| Formula | Space group | Method | Remark | Result |
|---|---|---|---|---|
| CaMg5Pd6 | P2/m | DFT (r2SCAN) | - | R(450 nm) 57 %; R(550 nm) 63 %; R(633 nm) 65 %; R(650 nm) 66 % |
| KGe2VCl8 | P-1 | r²SCAN+U+rVV10 | - | average QTAIM charge of K 0.89 e; average QTAIM charge of Ge 1.18 e; average QTAIM charge of V 1.76 e; average QTAIM charge of Cl -0.63 e |
| AgSeS5 | P-1 | r²SCAN+rVV10 | - | electron effective mass along an axis tilted 3 degrees from [110] 0.46 m0; electron effective mass along an axis tilted 25 degrees from [1−1−1] 3.5 m0; electron effective mass along an axis tilted 12 degrees from [101] 6.4 m0 |
| Ba2MgRh2 | Immm | DFT (r2SCAN) | - | enthalpy of formation -0.26 eV atom⁻¹ |
| SbP5O15 | P2_1/m | r²SCAN+SOC | - | VB spin splitting 0.00 meV; valence-band spin-splitting coefficient α 0.00 eV Å; conduction-electron spin splitting 0.00 meV; linear spin-splitting coefficient of the conduction band 0.00 eV Å |
| Sm2MnGa6 | Fm-3m | DFT (r2SCAN) | metallic, and in good metals electrons carry most of the heat | bulk modulus divided by modulus of rigidity 1.69; compressional wave velocity 4.37 km/s; shear-wave speed cs 2.51 km/s; mean sound velocity vm 2.79 km/s; TD 311 K; minimum lattice thermal conductivity κ_min 0.73 W/(m·K) |
| LiTl2GaI4 | P2/m | r²SCAN+rVV10 | - | I 5p orbital occupancy per atom 5.3; barycentre of the filled part of the I 5p band referenced to the valence band edge Ev -2.59 eV |
| ZrCo4Rh | F-43m | DFT (r2SCAN) | - | average QTAIM charge of Zr 1.64 e; average QTAIM charge of Co -0.23 e; average QTAIM charge of Rh -0.73 e |
| Ca2Ni2Ag | Immm | DFT (r2SCAN) | - | rigidity modulus 26.7 GPa; tensile modulus 70.8 GPa; Poisson's ratio σ 0.33; mass density 5.19 g cm⁻³; bulk modulus (K) 66.3 GPa; AU 0.96 |
| Mg2AlSbO6 | R3 | DFT (r2SCAN) | - | density of states effective mass for electrons 0.42 m0; effective density of states at the conduction band edge at 300 K 6.9e+18 per cm³; spacing of the two lowest CBs 4.34 eV; hole mass 3.6 m0; mh* (DOS) 8.7 m0; Nv at 300 K 6.4e+20 per cm³ |
| RuIr6Ga | P4/mmm | DFT (r2SCAN) | - | unscreened free-carrier plasma energy ħω_p 5.58 eV; minimum unscreened plasma energy over polarizations 4.40 eV; quasi-static Q_LSPR (−ε1/ε2) at 633 nm 0.34; solar absorptance αs (opaque) 27 %; visible light transmission (VLT) through a 10 nm film 8 %; width of the hyperbolic frequency range 0.00 eV |
| MgTaNiIr | F-43m | DFT (r2SCAN) | - | second-order elastic constant C11 259 GPa; second-order elastic constant C12 171 GPa; second-order elastic constant C44 123 GPa |